First-principles data

Substitutional In on the Al site in rhombohedral lanthanum aluminium oxide in R3̄c, no. 167 (on 1 of 8 sublattice sites) was studied in r²SCAN+D3(BJ), where its substitutional energy equals 5.3 eV.